Calculated properties

According to r²SCAN+rVV10, BaSr2S3 (P-3m1, trigonal) has a shear elastic modulus of 32.1 GPa, a Young's modulus of elasticity of 79.7 GPa, a ν of 0.24, a ρ_calc of 3.91 g/cm3, a modulus of hydrostatic compression of 51.4 GPa and an AU of 0.70.
According to HSE06, CdFe2AsO4 (C2/c, monoclinic) has a calculated VBM–CBM gap of 0.72 eV.
At the r2SCAN level, Sn2OF5 (C2/m) shows a hole effective mass along b of 1.1 mₑ, a hole effective mass at 12 degrees from the crystallographic a direction of 4.1 mₑ and a hole effective mass at 12 degrees from the direction perpendicular to the ab plane of 13 mₑ.
According to r2SCAN, LaY6Sc (P4/mmm) has an average volume per atom of 33.1 Å3/atom.
According to r²SCAN+U shifted to the HSE06 gap, U2Ta6O19 (Cmcm, orthorhombic) has a refractive index along the a axis at 589 nm of 2.29, a b-axis refractive index at 589 nm of 2.19 and a real part of the refractive index for E ∥ c at 589 nm of 2.33.
At the r2SCAN level, ScTaRuIr (F-43m) shows a n(Ir 5d) per atom summed over filled states of 7.9 and an occupied Ir 5d band centre relative to EF of -4.12 eV.
At the r2SCAN level, AgAu7Al2 (I4/mmm, tetragonal) shows an interband part of Im ε(ω) at a photon energy of 3 eV of 6.1 and an interband part of Im ε(ω) at a photon energy of 5 eV of 4.0.
According to r2SCAN, Ti2Mo2Rh (I4/mmm) has an interband part of Im ε(ω) at a photon energy of 0.5 eV of 77, an interband part of Im ε(ω) at a photon energy of 0.75 eV of 52, an interband part of Im ε(ω) at a photon energy of 1 eV of 52, an interband part of Im ε(ω) at a photon energy of 1.25 eV of 43, an interband part of Im ε(ω) at a photon energy of 1.5 eV of 41 and an interband part of Im ε(ω) at a photon energy of 2 eV of 35.